Computed values

formula & case & functional & remark & vacuum level offset ΔE_vac (positive polar face minus negative polar face) [eV] \\
\hline
slab model of the orthorhombic Pca21 HfO₂ (101) surface (free-standing, 10 cation layers) & polar axis: c, adsorbates: none & PBEsol on r2SCAN+rVV10 geometries & not checked against measurements; it may have no barrier to the lower form; only metastable & -3.25 \\
slab model of the orthorhombic Pca21 Hf₀.₅Zr₀.₅O₂ (001) surface (free-standing, 6 cation layers) & polar axis c, Hf and Zr in alternate planes, at -1.5% biaxial strain, with 1 × (OH⁻ added on the positive face and H⁺ added on the negative face) per 26 Å² cell & r2SCAN+rVV10 & not checked against measurements; sensitive to the arrangement of H & -0.46 \\